{"formula": "slab model of the orthorhombic Pca21 ZrO2 (100) surface (free-standing, 6 cation layers)", "case": "polar c axis, 1×2 surface cell (51 Å²), unpassivated, 2 Dy_Zr + 1 V_O per cell, Dy in the subsurface (second) cation layer", "xc": "PBEsol on r2SCAN+rVV10 geometries", "remark": "not checked against measurements; the doped film is only metastable", "solution energy per Dy, taking up bixbyite Dy2O3 and giving off monoclinic ZrO2 [eV per Dy]": 0.392, "doping-induced change in the vacuum level difference (dopant-side surface minus opposite surface) [eV]": -0.35}